Calculated properties

Task: estimate the TPSS result for PtSiGe in Pmn2_1.
Answer: density of states within about 0.4 eV of the Fermi level 0.355 states/eV per atom and energy of mixing from PtGe2 and PtSi2 in the Pnnm structure -0.141 meV/atom

Task: estimate the HSE06 result for Nb4VCrC2N4 in Cm (-3% biaxial strain in the (100) plane).
Answer: density of states within about 0.4 eV of the Fermi level 0.242 states/eV per atom, energy relative to the unstrained cell 44.31 meV/atom and mean in-plane stress, positive in tension -24.83 GPa

Task: estimate the LDA result for Heusler TiFe2Ga.
Answer: density of states within about 0.4 eV of the Fermi level 0.996 states/eV per atom, spin polarisation near the Fermi level -41.04 % and largest spin moment on one atom 0.507 μB

Q: What does r2SCAN give for SnGe9 in Imm2?
A: The density of states within about 0.4 eV of the Fermi level is 0.027 states/eV per atom.

Q: What does LDA give for V6Mo3Ti2Cr in Immm?
A: The density of states within about 0.4 eV of the Fermi level is 1.361 states/eV per atom.

Q: What does vdW-DF-cx give for PtSi2 in Fm-3m?
A: The density of states within about 0.4 eV of the Fermi level is 0.315 states/eV per atom.

Task: estimate the WC result for Ga3AlPBi3 in Pmm2.
Answer: density of states within about 0.4 eV of the Fermi level 0.085 states/eV per atom

Task: estimate the PBEsol result for scheelite-type silver metaperiodate.
Answer: density of states within about 0.4 eV of the Fermi level 0.453 states/eV per atom, shear modulus (Hill average) 12.62 GPa, Young's modulus (Hill average) 35.31 GPa, elastic constant C11 91.69 GPa, elastic constant C12 51.47 GPa and elastic constant C13 46.75 GPa

Task: estimate the optB88-vdW result for ZrTa2Rh9 in P-3m1.
Answer: density of states within about 0.4 eV of the Fermi level 0.703 states/eV per atom

Q: What does HSE06 give for VTa4NbC6 in P3m1?
A: The density of states within about 0.4 eV of the Fermi level is 0.289 states/eV per atom.

Task: estimate the MS-PBEl result for FeCo3Al2 in P4/mmm.
Answer: density of states within about 0.4 eV of the Fermi level 0.285 states/eV per atom, spin polarisation near the Fermi level 22.67 % and largest spin moment on one atom 2.918 μB

Q: What does BEEF-vdW give for Sr2MgCdAl8 in Immm?
A: The density of states within about 0.4 eV of the Fermi level is 0.476 states/eV per atom and the energy of mixing from SrMgAl4 and SrCdAl4 in the P6/mmm structure is 0.203 meV/atom.

Q: What does PBEsol give for Pd3Al in R-3m?
A: The density of states within about 0.4 eV of the Fermi level is 0.733 states/eV per atom and the highest zone-centre vibration of the computed cell is 251.5 cm⁻¹.

Q: What does SOGGA11 give for LaLuAg2Cu2Zn6 in Imm2 (+0.8% biaxial strain in the (010) plane)?
A: The density of states within about 0.4 eV of the Fermi level is 0.483 states/eV per atom.

Q: What does rVV10+SOC give for Nb4S5Se3 in P3m1?
A: The density of states within about 0.4 eV of the Fermi level is 0.740 states/eV per atom.

Q: What does PBEsol give for MgZr2In in Cmmm?
A: The density of states within about 0.4 eV of the Fermi level is 0.823 states/eV per atom.